Calculated properties

* ordered Mg0.8Zn0.2Rh (110) [P4/mmm], 4.3 Å thick film: rev-vdW-DF2 (remark: doubtful: it includes the strain energy of another functional's geometry) surface energy σ 1.6 J/m^2
* technetium phosphide Tc2P3 [C2/m], (100) slab, 5.1 Å thick film: r2SCAN+SOC (remark: doubtful: it includes the strain energy of another functional's geometry) surface energy σ 1.1 J/m^2
* rinneite (FeNaK3Cl6), cesium dopant on a potassium site, on 1 of 12 sublattice sites: DFT (r2SCAN) lattice parameter a 12.09 Å, lattice constant c 13.81 Å, ⟨d⟩ from the doped site to its 8 NNs 3.381 Å, relative variation of the volume per atom 2.106 %
* Mg5Pt20Zn13Sn2 [C2/m], middle pair: DFT (r2SCAN) density of states N(E) averaged over approximately E_F ± 0.4 eV 0.213 states/eV per atom